Calculated properties

Crystal; Space group; Functional; Result
Ti₅N₆; P3, #143; r²SCAN; "density 4.80 g/cm³; energy above competing phases 46 meV/atom; cohesive energy 6.50 eV/atom; states at Fermi level 0.25 per eV per atom"
LiSrCaMg2AlN4; P21/m; r²SCAN; "density 3.43 g/cm³; cohesive energy 4.20 eV/atom"
MgNi₂Pt₉Zn₄; Pmmm, #47; r²SCAN; "density 15.78 g/cm³; energy above competing phases 29 meV/atom; cohesive energy 4.73 eV/atom; states at Fermi level 0.50 per eV per atom"
ScIn₂O₂; R-3m, #166; r²SCAN; "density 5.99 g/cm³; energy above competing phases 79 meV/atom; cohesive energy 5.06 eV/atom; states at Fermi level 0.24 per eV per atom"
Mo₅TcGe₆Si₆; Cmm2, #35; r²SCAN; "density 7.32 g/cm³; energy above competing phases 18 meV/atom; cohesive energy 5.07 eV/atom; states at Fermi level 0.13 per eV per atom"
Li₂Pd₅AlI₄; I4/mmm, #139; r2SCAN+rVV10; "density 6.53 g/cm³; energy above competing phases 22 meV/atom; cohesive energy 3.63 eV/atom; states at Fermi level 0.14 per eV per atom"
Zn₈Al₈BiAs₇S₈; Cm, #8; r2SCANh; density 4.13 g/cm³
Ti₃SeS; P4/nmm, #129; r2SCAN+D4; "density 4.80 g/cm³; states at Fermi level 0.346 per eV per atom"
RbKBiNbO₆; Pc, #7; r²SCAN; "density 6.14 g/cm³; energy above competing phases 55 meV/atom; cohesive energy 4.70 eV/atom"
Pt₂Bi₃; R-3, #148; r²SCAN; "density 13.26 g/cm³; energy above competing phases 26 meV/atom; cohesive energy 3.89 eV/atom; states at Fermi level 0.50 per eV per atom"
Li₃Ag₂Al₃Se₆Br₂; I-43m, #217; r2SCAN+rVV10; "density 4.10 g/cm³; energy above competing phases 36 meV/atom; cohesive energy 3.66 eV/atom"
La₂NdCuAl₂O₉; P2/c, #13; r²SCAN; "density 6.87 g/cm³; energy above competing phases 8 meV/atom"
RhZnAl₂; Cmme, #67; r²SCAN; "density 6.65 g/cm³; cohesive energy 4.11 eV/atom; states at Fermi level 0.254 per eV per atom"
LaCuO₂; P2₁/m, #11; r2SCAN+U+rVV10; "density 6.51 g/cm³; energy above competing phases 171 meV/atom"
FePd; P2/m; r²SCAN; "density 9.80 g/cm³; energy above competing phases 59 meV/atom; cohesive energy 4.45 eV/atom; states at Fermi level 0.63 per eV per atom"
NaInGeO₄; Pnma, #62; r²SCAN; "density 5.12 g/cm³; energy above competing phases -18 meV/atom; cohesive energy 4.60 eV/atom"